{"compound": "WMoS2Se2", "space_group": "P-6m2", "system": "+3% biaxial strain in the (0001) plane", "method": "GFN1-xTB (tight binding)", "strain energy per atom [meV atom⁻¹]": 18.81, "half-trace of the in-plane stress tensor (compression negative) [GPa]": 5.272}
{"compound": "CuGaAl", "space_group": "R-3m, no. 166", "method": "DFT (PBEsol)", "electronic density of states near the Fermi level (within about 0.2 eV) [states/eV per atom]": 0.287}
{"compound": "Nb3CN2", "space_group": "Immm, no. 71", "method": "PET-OMat-S (machine-learned potential)", "bulk modulus B [GPa]": 277}
{"compound": "CuBi2LaSe5", "space_group": "P3m1", "method": "rVV10", "remark": "doubtful: it includes the strain energy of another functional's geometry", "enthalpy of formation [eV atom⁻¹]": -0.69}
{"compound": "Ba2AgSb", "space_group": "Fm-3m, no. 225", "system": "(001) in-plane biaxial strain of -1.5%", "method": "optB88-vdW", "volume [Å³ per atom]": 36.1}
{"compound": "Sn2SSe", "space_group": "P4/nmm, no. 129", "method": "PET-MAD-S 1.6 (machine-learned potential)", "enthalpy of formation [eV atom⁻¹]": -0.43}
{"compound": "YInGa2O6", "space_group": "P-3m1, no. 164", "system": "(0001) in-plane biaxial strain of +1.5%", "method": "LAK", "theoretical minimum direct energy gap [eV]": 3.004}
{"compound": "Cu2CdSnO4", "space_group": "P-3m1, no. 164", "system": "(0001) in-plane biaxial strain of +1.5%", "method": "DFT (PBEsol)", "volume [Å³ per atom]": 14.7}